Calculated properties

r²SCAN predicts that a (101) slab of Ca2 O1 P2 Sr2 (I4/mmm, tetragonal) (top layer a half layer of CaO, then Sr, from the bulk band edges) has an electron affinity (EA) of 1.10 eV.
HSE gives a (100) slab of Ag2 S3 Si1 (P2$_1$/c, monoclinic) (top layer Ag, then S, from the bulk band edges) an ionisation energy of 6.16 eV.
HSE gives a (001) slab of chromium oxybromide (Pmmn, orthorhombic) (top layer Br, then Cr, from the bulk band edges) an electron affinity (EA) of 4.18 eV.
HSE gives Mg substituting for La in La3 S6 Sb1 (Cmc2$_1$, orthorhombic) (Wyckoff 8b, (x, y, z) = (0.19, 0.4, 0.08)) (remark: further charges may be stable) a (+/−) transition level above the valence band of 0.42 eV and a (+/−) transition level below the conduction band of 1.57 eV.